We ran PET-OMat-S (machine-learned potential) on nickel antimonide in P6₃/mmc, no. 194 (from an initial WZ structure) and found that its energy difference ΔE with respect to the P63/mmc phase is 290.0 meV/atom.

When bcc magnesium is calculated with TPSS (remark: doubtful: it includes the strain energy of another functional's geometry), the energy difference ΔE with respect to the P63/mmc phase is 14.90 meV/atom.

When Na2O in Fm-3m is calculated with revPBE+D3, the energy difference ΔE with respect to the P63/mmc phase is -94.60 meV/atom.

We ran LDA on gallium(II) sulfide in P6₃/mmc, no. 194 (from an initial WZ structure) (remark: doubtful: it includes the strain energy of another functional's geometry) and found that its energy difference ΔE with respect to the P63/mmc phase is 289.6 meV/atom.

When BP in Fmm2 is calculated with SevenNet-l3i5 (machine-learned potential) (remark: doubtful: it includes the strain energy of another functional's geometry), the energy difference ΔE with respect to the P63/mmc phase is 33.32 meV/atom.

When cesium telluride in Fm3̄m, no. 225 is calculated with PET-OMAD-S+D3(BJ) (machine-learned potential), the energy difference ΔE with respect to the P63/mmc phase is 44.15 meV/atom.

We ran LDA on 3R graphite (carbon) and found that its energy difference ΔE with respect to the P63/mmc phase is 0.17 meV/atom.

When bcc Sn in Im-3m is calculated with MACE-MPA-0 (machine-learned potential), the energy difference ΔE with respect to the P63/mmc phase is 80.75 meV/atom.

When InS in P63/mmc (started as wurtzite) is calculated with LDA (remark: doubtful: it includes the strain energy of another functional's geometry), the energy difference ΔE with respect to the P63/mmc phase is 163.7 meV/atom.

We ran PET-MAD-S 1.6 (machine-learned potential) on silver in R3̄m, no. 166 and found that its energy difference ΔE with respect to the P63/mmc phase is 1.50 meV/atom.

We ran PET-OMat-S (machine-learned potential) on MnP-type iron arsenide in Pnma, no. 62 (remark: not the ground state) and found that its energy difference ΔE with respect to the P63/mmc phase is -58.32 meV/atom.

When aluminum nitride is calculated with PET-OMat-S (machine-learned potential), the energy difference ΔE with respect to the P63/mmc phase is -114.6 meV/atom.

When hexagonal iron telluride (Pnma starting geometry) is calculated with SevenNet-0 (machine-learned potential), the energy difference ΔE with respect to the P63/mmc phase is 0.00 meV/atom.

We ran PBEsol on strontium oxide in P4/nmm, no. 129 and found that its energy difference ΔE with respect to the P63/mmc phase is 185.1 meV/atom.

When WC-type niobium nitride is calculated with PBEsol (remark: doubtful: it includes the strain energy of another functional's geometry), the energy difference ΔE with respect to the P63/mmc phase is -13.05 meV/atom.

We ran r2SCAN on chromium antimonide in P6₃/mmc, no. 194 (from an initial WZ structure) (remark: doubtful: it includes the strain energy of another functional's geometry) and found that its energy difference ΔE with respect to the P63/mmc phase is 270.6 meV/atom.

When B1-molybdenum mononitride in Fm3̄m, no. 225 is calculated with PET-OMAD-S (machine-learned potential) (remark: doubtful: it includes the strain energy of another functional's geometry), the energy difference ΔE with respect to the P63/mmc phase is 384.6 meV/atom.

When Na2Te in Pnma is calculated with LDA (remark: doubtful: it includes the strain energy of another functional's geometry), the energy difference ΔE with respect to the P63/mmc phase is -36.25 meV/atom.

When magnesium oxide is calculated with rigid-ion Morse (force field), the energy difference ΔE with respect to the P63/mmc phase is -94.59 meV/atom.

We ran PET-OMat-S (machine-learned potential) on wurtzite boron nitride (remark: doubtful: it includes the strain energy of another functional's geometry) and found that its energy difference ΔE with respect to the P63/mmc phase is 62.12 meV/atom.

When iron selenide in Fm3̄m, no. 225 is calculated with RPBE (remark: not the ground state; doubtful: it includes the strain energy of another functional's geometry), the energy difference ΔE with respect to the P63/mmc phase is 136.0 meV/atom.

We ran LDA on orthorhombic copper(II) selenide (remark: doubtful: it includes the strain energy of another functional's geometry) and found that its energy difference ΔE with respect to the P63/mmc phase is -15.97 meV/atom.

We ran LDA on Ba₃Ca in Pm3̄m, no. 221 (remark: doubtful: it includes the strain energy of another functional's geometry) and found that its energy difference ΔE with respect to the P63/mmc phase is 18.12 meV/atom.

We ran rVV10 on β-molybdenum diboride in R3̄m, no. 166 (remark: doubtful: it includes the strain energy of another functional's geometry) and found that its energy difference ΔE with respect to the P63/mmc phase is -4.75 meV/atom.

When cesium selenide in Pnma, no. 62 is calculated with PBE, the energy difference ΔE with respect to the P63/mmc phase is -53.81 meV/atom.

When V3Ga in Cmmm is calculated with SCAN (remark: doubtful: it includes the strain energy of another functional's geometry), the energy difference ΔE with respect to the P63/mmc phase is 48.01 meV/atom.

We ran r2SCAN on tungsten dioxide in R3m, no. 160 (remark: doubtful: it includes the strain energy of another functional's geometry) and found that its energy difference ΔE with respect to the P63/mmc phase is 0.70 meV/atom.

We ran r2SCAN on TaCu in Pm3̄m, no. 221 (remark: doubtful: it includes the strain energy of another functional's geometry) and found that its energy difference ΔE with respect to the P63/mmc phase is -408.7 meV/atom.

When Hf₂N₂S in Immm, no. 71 is calculated with r2SCAN (remark: doubtful: it includes the strain energy of another functional's geometry), the energy difference ΔE with respect to the P63/mmc phase is 43.48 meV/atom.

When nickel arsenide in P6₃/mmc, no. 194 (from an initial WZ structure) is calculated with PET-OMat-S (machine-learned potential), the energy difference ΔE with respect to the P63/mmc phase is 244.7 meV/atom.

We ran SevenNet-l3i5 (machine-learned potential) on cubic BaZrO3 in Pm-3m (started as Pm-3m) and found that its energy difference ΔE with respect to the P63/mmc phase is -53.62 meV/atom.

When cotunnite-type barium hydride is calculated with PBEsol, the energy difference ΔE with respect to the P63/mmc phase is -8.69 meV/atom.